{"compound": "a-HfO2 (6.7 OH/nm²)", "system": "reaction [C4H7O2]* + Hf(NMe2)4 → NMe2* + [C4H7O2]Hf(NMe2)3* (Hf(NMe2)4 = tetrakis(dimethylamido)hafnium) at a full inhibitor layer of butanoic acid (bound by nPrCOOH + OH* → C4H7O2* + H2O; 5.0 per nm²), less one molecule per cell,, 1.19 nm² surface unit cell", "method": "r²SCAN+rVV10", "remark": "not checked against measurements; one patch of a glass that a learned potential made", "reaction energy from the separated reactants to the adsorbed products [eV]": 1.76}